Computed values

Calculations on the reaction Ru(C2H5)Cp(CO)2* → Ru(C2H5)(CO)2* + (Cp)* on Ru(0001) precovered with 7.5 CO per nm² (slab area 1.59 × 10⁻¹⁴ cm² per cell) with harmonic transition-state theory on rev-vdW-DF2 (remark: this method missed its lab check on clean surfaces' barriers; DFT didn't follow the whole path; may be too fast, as any rise to the separated fragments isn't counted) yield a log10(k_1/s⁻¹), forward step, T = 200 °C of -3.6, a log10(k_1/s⁻¹), forward step, T = 300 °C of -0.6, a log10(k_1/s⁻¹), forward step, T = 400 °C of 1.5 and a base-10 logarithm of the reaction probability per incident gas molecule at 300 °C, if not blocked by the layer of 0.0.